Within DFT (PBEsol), substitutional Eu on the Sr site in tetragonal Ba₂SrIn in #123 (1 in 8) is found to have an electronic DOS in a window of about ±0.4 eV centered on the Fermi energy of 1.189 states/eV per atom, a near-E_F spin polarization of 8.46 %, a total magnetization of the cell of 7.449 μ_B and a largest local magnetic moment (spin contribution) of 7.206 μ_B.